Task: estimate the PBEsol result for H2ScTa in Pmmm, #47 (under biaxial strain of -0.75% in the (001) plane).
Answer: lattice constant a 2.998 Å, lattice constant b 3.001 Å, lattice constant c 4.919 Å, density 8.552 g/cm³, mean distance to the nearest neighbour 1.919 Å and shortest distance from Ta to its first shell of neighbours 1.898 Å

Task: estimate the r2SCAN result for Y4AsO4Cl in P2/m (+0.5% uniaxial strain along [010]) (remark: doubtful).
Answer: hole mass (harmonic mean over directions) 0.741 m_e

Q: What does r2SCAN+D3(BJ) give for nevskite (BiSe) in P-3m1, #164 (under biaxial strain of -0.5% in the (0001) plane)?
A: The calculated band gap is 0.00 eV.

Task: estimate the PBEsol result for ordered CaHf0.5Zr0.5O3 in P4/mmm, #123 (under 10 GPa).
Answer: volume 12.9 Å³/atom

Task: estimate the GW (G0W0@PBE) result for wurtzite Si0.5Ge0.5 in P63mc, #186 (uniaxially strained by -1.5% along [1-100]).
Answer: calculated smallest direct gap 0.933 eV

Task: estimate the r2SCAN result for ordered Zn0.5Cd0.5Ga0.5Al1.5O4 in R3m, #160 (under biaxial strain of -1.5% in the (0001) plane).
Answer: hole mass (harmonic mean over directions) 1.026 m_e

Q: What does PBEsol give for Ba2MnVO6 in Pmm2 (-3% biaxial strain in the (001) plane)?
A: The net magnetic moment is 0.31 μB/atom.

Task: estimate the AM05 result for HfZr3Se8 in P-43m.
Answer: calculated smallest direct gap 0.457 eV

Q: What does LAK give for LiMg2Co3O8 in R3m?
A: The net magnetic moment is 0.68 μB/atom.

Task: estimate the PBE result for LiNbOS in Pm, #6.
Answer: density of states within about 0.4 eV of the Fermi level 0.378 states/eV per atom and energy relative to the Pmm2 order 26.26 meV/atom

Task: estimate the PET-OMat-S (machine-learned potential) result for calcite-type CMnO3 (-3% biaxial strain in (0001), no Poisson relaxation).
Answer: energy relative to the unstrained cell 18.27 meV/atom and mean in-plane stress, positive in tension -9.608 GPa

Q: What does PET-MAD-S 1.6 (machine-learned potential) give for ordered AlP0.5Sb0.5 in P3m1, #156 (under 3 GPa) (remark: without LO-TO splitting)?
A: The highest zone-center phonon frequency is 429 cm-1.